According to DFT (r2SCAN), the Cu<sub>Pd</sub> defect (next to 8 Pd and 4 W) in Pd<sub>7</sub>W [I4/mmm] (14.3% Cu) has a lattice constant a of 3.905 Å, a lattice constant c of 15.31 Å, a mean distance from the doped site to its 12 nearest neighbours of 2.679 Å and a change in volume per atom of -2.052 %.

At the DFT (r2SCAN) level, the Mn<sub>Sc</sub> defect (site 2 of 2) in GaSc<sub>2</sub>Y<sub>2</sub>N<sub>5</sub> [R3m] (1 in 6) shows a lattice constant a of 3.277 Å, a lattice constant c of 39.35 Å, a mean distance from the doped site to its 6 nearest neighbours of 2.267 Å and a change in volume per atom of -0.881 %.

At the DFT (r2SCAN) level, Si2C3 [Cm] shows a lattice constant a of 10.12 Å, a lattice constant b of 2.991 Å and a lattice constant c of 7.338 Å.

At the hybrid DFT (HSE06) level, SnMgO<sub>2</sub> [Ama2] shows a lattice constant a of 8.141 Å, a lattice constant b of 7.315 Å, a lattice constant c of 9.339 Å, a density of 4.180 g/cm³, a mean distance to the nearest neighbour of 2.016 Å and a shortest distance between two atoms of 1.974 Å.

According to DFT (r2SCAN), InNiZrLi [F-43m] has a lattice constant a of 6.314 Å.

According to DFT (r2SCAN), Sc incorporated on the Ni sublattice (Sc_Ni) in hexagonal perovskite barium nickelate (1 of 6 replaced) has a lattice constant a of 5.682 Å, a lattice constant c of 4.878 Å, a mean distance from the doped site to its 6 nearest neighbours of 2.082 Å and a change in volume per atom of 3.241 %.

At the DFT (r2SCAN) level, the Si<sub>P</sub> defect (site 4 of 4) in In<sub>7</sub>P<sub>4</sub>As<sub>3</sub> [P1] (1 in 8) shows a lattice constant a of 4.244 Å, a lattice constant b of 9.515 Å, a lattice constant c of 10.37 Å, a mean distance from the doped site to its 4 nearest neighbours of 2.566 Å and a change in volume per atom of 0.541 %.

At the DFT (r2SCAN) level, ZnRh<sub>5</sub>Mo<sub>4</sub> [P4/mmm] shows a lattice constant a of 2.755 Å, a lattice constant c of 18.80 Å, a density of 11.21 g/cm³, a mean distance to the nearest neighbour of 2.691 Å and a shortest distance between two atoms of 2.635 Å.